According to r2SCAN meta-GGA, tetragonal AlAg6Li (P4/mmm, #123) has a volume of 17 Å³ per atom.